Computed values

Crystal, Space group, System, Theory, E_vac − E_F [eV]
rhombohedral InCr3VTe8(01-12), R3m, 2 Te termination above CrTe2, r2SCAN+rVV10, 5.26
Sc16O15, R-3m, "(0001) surface, ending in half a plane of Sc over 4 O", r2SCAN, 3.92
trigonal Ba6Pd2Ag(10-10), P-31m, half a layer of Ba2Ag termination above Ba2Pd, r2SCAN, 2.27
monoclinic Ni5O6(110), C2/m, O termination above Ni, r2SCAN, 5.41